acetylacetone (enol) adsorbed on α-cristobalite SiO2(101) with 4.9 Si-H per nm², coverage 0.61 per nm², intact
functional: r²SCAN+rVV10
remark: at best metastable, as a reacted form is lower in r2SCAN+rVV10
d_min(O_ads···Si_surf), nonbonded: 3.30 Å